Computed values

LDA run on MoSTe, two-dimensional structure, using the HfSTe cell parameters finished: largest local magnetic moment (spin contribution) = 0.000 Bohr magnetons
LDA run on scheelite-type zirconium(IV) silicate finished: average electron effective mass = 3.25 m0
PBEsol run on Al4As3Sb in Cm (remark: doubtful) finished: average high-frequency dielectric constant = 10.36, mean long-wavelength refractive index = 3.219
PBEsol run on In2AlSb3 in P3m1 finished: shear modulus (VRH average) = 23.00 GPa, Hill Young's modulus EH = 59.18 GPa, stiffness matrix element C11 = 80.86 GPa, stiffness matrix element C12 = 31.34 GPa, stiffness matrix element C13 = 26.06 GPa, stiffness matrix element C33 = 86.94 GPa